WSTe in R3m, -1.5% biaxial strain in the (0001) plane by r²SCAN+D3(BJ) -> strain energy 6.993 meV per atom, mean in-plane stress (negative in compression) -3.517 GPa
Ag2CdSnS4 in Pm, +1.5% uniaxial strain along [100] by r²SCAN+rVV10 -> strain energy 0.879 meV per atom, uniaxial stress (tension positive) 0.779 GPa
K5H4F in R-3m, #166, +3.6% shear strain between [0001] and [11-20] by DFT-PBEsol -> strain energy 1.149 meV per atom, shear stress τ 0.484 GPa
iron chromium sulfide FeCr2S4 in C2/m, #12, -0.8% biaxial strain in the (001) plane by SevenNet-0 (machine-learned potential) -> strain energy 0.518 meV per atom, mean in-plane stress (negative in compression) -0.766 GPa
MgCdTeS in Pm, #6, +5.4% shear strain between [001] and [010] by DFT-r2SCAN -> strain energy 3.190 meV per atom, shear stress τ 0.644 GPa
pyrite-type MgO2, -3% uniaxial strain along [001] by AM05 -> strain energy 6.436 meV per atom, uniaxial stress (tension positive) -7.034 GPa
ringwoodite (Mg2SiO4), -1.5% uniaxial strain along [111] by PET-MAD-S 1.6 (machine-learned potential) -> strain energy 2.160 meV per atom, uniaxial stress (tension positive) -4.971 GPa
gallium sulfide Ga2S3 in Imm2, #44, +1% biaxial strain in the (001) plane, other dimensions held by DFT-r2SCAN -> strain energy 1.082 meV per atom, mean in-plane stress (negative in compression) 0.968 GPa
ThTeF2 in Pmmn, #59, -0.8% uniaxial strain along [001] by DFT-r2SCAN -> strain energy 0.325 meV per atom, uniaxial stress (tension positive) -0.667 GPa
Mg2AlGa3O8 in R-3m, +4.5% shear strain between [11-20] and [1-100] by MS1 -> strain energy 7.068 meV per atom, shear stress τ 4.662 GPa
SrCu2SiS4 in I-42m, #121, +3.6% biaxial strain in the (001) plane, other dimensions held by r²SCAN+D3(BJ)-ATM -> strain energy 27.02 meV per atom, mean in-plane stress (negative in compression) 5.638 GPa
Cs2PbBrI3 in Immm, #71, -0.8% biaxial strain in the (001) plane by DFT-r2SCAN -> strain energy 0.722 meV per atom, mean in-plane stress (negative in compression) -0.286 GPa
CdI2-type HfS2, -4.5% uniaxial strain along [11-20], other dimensions held by r²SCAN+D3(BJ) -> strain energy 24.39 meV per atom, uniaxial stress (tension positive) -8.006 GPa
Y2AlSi2 in Immm, +1% biaxial strain in the (001) plane, other dimensions held by PET-OMAD-S (machine-learned potential) -> strain energy 2.517 meV per atom, mean in-plane stress (negative in compression) 1.992 GPa
Bi3SbSe2Te4 in R3m, #160, +1.5% uniaxial strain along [1-100], other dimensions held by rVV10 -> strain energy 1.667 meV per atom, uniaxial stress (tension positive) 1.050 GPa
trirutile-type MgBi2O6, +3% uniaxial strain along [001], other dimensions held by DFT-r2SCAN -> strain energy 9.612 meV per atom, uniaxial stress (tension positive) 7.852 GPa